Simulation summary

formula  functional  remark  thermochemical reaction threshold ΔE(0 K) [eV]
the gas-phase dissociative electron attachment e⁻ + P(O)H2 → PH2 + O⁻  CCSD(T)//ωB97X-D3(BJ)  not checked against measurements  3.17